ZrCoAs (F4̄3m, No. 216)
functional: DFT (PBE)
energy of formation: -0.9 eV per atom

Hf3MoN2 (Imm2)
functional: MACE-MPA-0 (machine-learned potential)
energy of formation: -1.1 eV per atom